We ran HSE06 ΔSCF on r2SCAN geometries on an O atom (neighbours In at 2.10 Å (which has 6 O), In at 2.18 Å (6 O), In at 2.20 Å (4 O), In at 2.22 Å (6 O); 2.53 Å from the defect) at interstitial H (charge -1; as H on metal; nearest metals In at 1.8 Å, In at 2.3 Å, Ga at 2.5 Å, In at 3.2 Å and Ga at 3.5 Å) in amorphous indium-gallium oxide (2:1 In:Ga) (remark: not checked against measurements; a learned potential made the glass; usually not the lowest form at this charge; without the cell's charged background, about 0.2 eV higher per unit of positive charge) and found that its ΔE_B(O 1s) with respect to the pristine-film O average is -0.68 eV.